Calculated properties

| Crystal | Symmetry | System | Functional | Shear modulus of elasticity [GPa] | E-modulus [GPa] |
|---|---|---|---|---|---|
| LuMgAu2 | No. 225 | - | DFT-r2SCAN | 28 | 76 |
| Ti2AlB2 | P-6m2 | - | DFT-r2SCAN | 147 | 341 |
| TaBe2 | P63/mmc | - | DFT-r2SCAN | 127 | 306 |
| CeNi2Al5 | No. 71 | - | DFT-PBE | 61.1 | 151 |
| cobalt sulfarsenide | No. 31 | - | DFT-PBE | 97 | 235 |
| WO2Cl2 | Pnma | - | r2SCAN+rVV10 | 18 | 46 |
| TlLaHf2S6 | No. 26 | - | r2SCAN+rVV10 | 36.8 | 95.9 |
| hexagonal La2O3 | P-3m1 | - | DFT-r2SCAN | 43 | 115 |
| CsScCl3 | No. 194 | - | DFT-r2SCAN | 10 | 25 |
| HoAu3 | No. 139 | spin polarization neglected | DFT-r2SCAN | 24.7 | 69.1 |
| Tm2Zr3Pd10Sn5 | No. 166 | - | DFT-PBE | 18.9 | 54 |
| Cs2KBi | No. 194 | - | r2SCAN+rVV10 | 6 | 15 |